According to r2SCAN+rVV10, a P4/mmm Sr2Nb5O9(001)/P-4m2 AlGaAs2(100) [zincblende (110)] junction has a minimum interfacial distance of 1.81 Å and an interfacial dipole energy of -2.54 eV.